First-principles data

Q: What does DFT (PBEsol) give for orthorhombic Ba₂Bi₂S₇ (Imma, orthorhombic)?
A: The electronic density of states near the Fermi level (within about 0.4 eV) is 0.276 states/eV per atom.

Q: What does PET-MAD-S 1.6 (machine-learned potential) give for Sn4S3Te (Amm2) (remark: doubtful: it relaxed to a cell whose proportions differ from the given one's by over 8%; without LO-TO splitting)?
A: The top zone-centre optical mode is 242 cm^-1.

Task: estimate the PBEsol+SOC result for trigonal Fe₂Pt (P-3m1, trigonal) (under an applied pressure of 20 GPa).
Answer: net spin moment 1.9 μ_B/atom

Task: estimate the DFT (PBEsol) result for Ca2Ti2SnO8 (C2/m).
Answer: Hill-averaged shear modulus GH 43.32 GPa, E_Hill 116.9 GPa, Hill-averaged Poisson ratio 0.349, longitudinal wave velocity of the polycrystalline aggregate 6.646 km/s and vt (polycrystal) 3.202 km/s

Q: What does DFT (PBEsol) give for AlB2-type titanium diboride?
A: The E_f is -1.1 eV per atom.
As measured, it has a formation enthalpy of -70 kcal/mol (298 K).

Task: estimate the DFT (PBEsol) result for tetragonal Co₂NbGe₂ (P4/mbm, tetragonal) (remark: doubtful).
Answer: electronic density of states near the Fermi level (within about 0.2 eV) 0.780 states/eV per atom

Q: What does DFT-LDA give for monoclinic MgVF₅ (C2/c, monoclinic)?
A: The net spin moment is 0.3 μ_B/atom.

Task: estimate the DFT (r2SCAN) result for hexagonal Hf₂InP (P6₃/mmc, hexagonal) (ε_biax = +0.75% in the (0001) plane).
Answer: εzz (z normal to the (0001) plane) -0.748 %

Task: estimate the rVV10 result for S (I4/mmm).
Answer: electronic density of states near the Fermi level (within about 0.2 eV) 0.359 states/eV per atom, ⟨vF⟩ 8.075 10⁵ m/s, Hill-averaged shear modulus GH 11.81 GPa, E_Hill 31.02 GPa, c11 94.10 GPa and c12 4.41 GPa
When S (Fddd) is measured, the Young's modulus is 19.5 GPa. When S (amorphous, glassy) is measured, the shear modulus is 2.1 GPa (273 K).

Q: What does BEEF-vdW give for Lu2GeO2 (I4/mmm)?
A: The electronic density of states near the Fermi level (within about 0.2 eV) is 0.359 states/eV per atom.

Q: What does r2SCAN+rVV10 give for monoclinic BaSrTl₄O₄ (P2/m, monoclinic)?
A: The calculated Eg (direct) is 1.884 eV.

Task: estimate the rev-vdW-DF2 result for monoclinic Sc₄S₄TeSe (C2/m, monoclinic).
Answer: E_f -1.8 eV per atom

Q: What does DFT (r2SCAN) give for rhombohedral MgPb₄S₅ (R-3m, rhombohedral)?
A: The atomic volume is 25 Å3/atom.

Q: What does HISS give for monoclinic C₆H₁₀S₂ (P2₁/c, monoclinic) (ε_biax = -0.75% in the (001) plane)?
A: The effective mass of electrons is 0.78 m0.

Q: What does r2SCAN+D3(BJ) give for orthorhombic In₂B₃N₄As (Imm2, orthorhombic) (ε_biax = +3% in the (001) plane)?
A: The calculated VBM–CBM gap is 0.0 eV.

Q: What does HSE06+D3 give for alpha-carbon monoxide (P2₁3, cubic) (under an applied pressure of 1.5 GPa)?
A: The atomic volume is 18 Å3/atom.

Task: estimate the hybrid DFT (HSE06) result for monoclinic Na₂LaYS₄ (P2/m, monoclinic).
Answer: atomic volume 24 Å3/atom

Task: estimate the DFT (r2SCAN) result for trigonal KAcFeH₆ (P3m1, trigonal) (remark: doubtful).
Answer: hole effective mass mh* harmonically averaged over directions 9.134 m0

Task: estimate the DFT (r2SCAN) result for rhombohedral CuScSeTe (R3m, rhombohedral).
Answer: atomic volume 27 Å3/atom

Task: estimate the PBEsol+DMFT result for cubic VRh₃ (Pm-3m, cubic) (ε_biax = +0.8% in the (111) plane).
Answer: calculated VBM–CBM gap 0.0 eV

Task: estimate the HSE12s result for orthorhombic Mg₄RhAu (Cmmm, orthorhombic).
Answer: electronic density of states near the Fermi level (within about 0.2 eV) 0.328 states/eV per atom

Task: estimate the HISS result for monoclinic NaCrHfTe₄ (Cm, monoclinic).
Answer: net spin moment 0.4 μ_B/atom

Q: What does DFT (r2SCAN) give for TaPtSi (Cmcm)?
A: The atomic volume is 15 Å3/atom.

Q: What does hybrid DFT (HSE06) give for tetragonal IrPtAg₂Al₄ (P4mm, tetragonal) (+3% axial strain along [100] at fixed cross-section)?
A: The electronic density of states near the Fermi level (within about 0.2 eV) is 0.245 states/eV per atom, the strain energy is 8.504 meV per atom and the uniaxial tensile stress (negative in compression) is 5.402 GPa.